First-principles data

4Hc-TaSe2 [P63mc] by r2SCAN+rVV10 -> bulk modulus 46 GPa; vs experimental value: TaSe2 (phase not stated): bulk modulus = 44 GPa
EuAgMo2O8 [I-4, no. 82] by DFT (r2SCAN) -> mean Bader charge (Ag) 0.86 e, mean Bader charge (Eu) 2.18 e, mean Bader charge (Mo) 2.75 e, mean Bader charge (O) -1.07 e
YScSeS [R3m, no. 160] by DFT (r2SCAN) -> field gradient Vzz (Se) 2.79 ×10²¹ V/m², field gradient's asymmetry (Se) 0.00, field gradient Vzz (S) -0.92 ×10²¹ V/m², field gradient's asymmetry (S) 0.00, quadrupole coupling size (S) 1.54 MHz, highest NQR line (S) 0.771 MHz
La3CuSnS7 [P6_3, no. 173] by DFT (r2SCAN) -> electron density of states mass 2.2 m_e, effective density of conduction states at 300 K 8.1e+19 per cm³, distance to the next conduction band 0.17 eV, hole mass 2.0 m_e, hole density of states mass 3.1 m_e, effective density of valence states at 300 K 1.4e+20 per cm³
TaRuRhAl [F-43m, no. 216] by DFT (r2SCAN) -> states at Fermi level with spin-orbit coupling 0.65 per eV per atom, cohesive energy with spin-orbit coupling 6.37 eV/atom
Li2SrAg2Sb2 [R-3m, no. 166] by DFT (r2SCAN) -> plasma frequency 1.24 eV, rms Fermi velocity 4.11 ×10⁵ m/s, resistivity times mean free path 144 ×10⁻¹⁶ Ω m², lowest plasma frequency 1.01 eV, highest plasma frequency 1.34 eV, resistivity times mean free path along best axis 130 ×10⁻¹⁶ Ω m²
K3CeSc2S6 [C2/m, no. 12] by DFT (r2SCAN) -> energy above hull 23 meV/atom, cohesive energy 4.74 eV/atom, density 3.01 g/cm³
C16H8S3 [Pmn2_1, no. 31] by r2SCAN+rVV10 shifted to the HSE06 gap -> onset of direct absorption at 1 per μm 3.20 eV, calculated onset above band gap 0.35 eV, onset of direct absorption at 10 per μm 3.24 eV, direct absorption at 589 nm 0.00 per μm, efficiency of an ideal solar cell 0.5 μm thick by direct absorption 2.4 %